Simulation summary

## lithium copper silicide LiCu2Si (Fm-3m), iron-on-copper substitution, substitution level 1/16
GGA-PBEsol results
DOS within ~0.4 eV of EF: 0.261 states/eV per atom
DOS spin polarization near EF: -6.04 %
maximum spin magnetic moment on a single atom: 1.576 μB

## neptunium monotelluride (NpTe) (Fm-3m), (110)-oriented surface, film 10.8 angstroms in thickness
HSE results
remark: doubtful: it includes the strain energy of another functional's geometry
surface energy: -0.30 J/m²

## chalcopyrite CdGeP2 (I-42d)
TASK results
absorption edge at α = 10 μm⁻¹: 2.528 eV
spectral reflectance at 589 nm: 31.50 %
real part of the complex refractive index at 589 nm: 3.555
extinction coefficient at 589 nm: 0.095
real part of the complex refractive index at 193 nm: 1.970
extinction coefficient at 193 nm: 2.447
experiment: refractive index = 3.15 (chalcopyrite, at 10600 nm)

## intermetallic Ru3Rh2CoAl6 (Immm), neutral rhodium monovacancy, 24-atom host supercell, chemical potentials taken from the elemental phases
r²SCAN results
ΔEf: 3.09 eV